Ta₂Ag (Fmmm), using the Ta₂Zn cell parameters
functional: r²SCAN
bulk elastic modulus: 217 GPa

Na₂HfTaO₆ (P4/mmm)
functional: r²SCAN
atomic volume: 13.0 A^3/atom

CaCu₂As₂ (P4/nmm)
functional: r2SCAN+rVV10
reflectance at 589 nm: 33.02 %
n(589 nm): 3.109
n(193 nm): 1.950
absorption index k at 193 nm: 2.020

ordered Os₂Si₁.₅Ge₁.₅ (C222)
functional: LDA
calculated band gap: 0.73 eV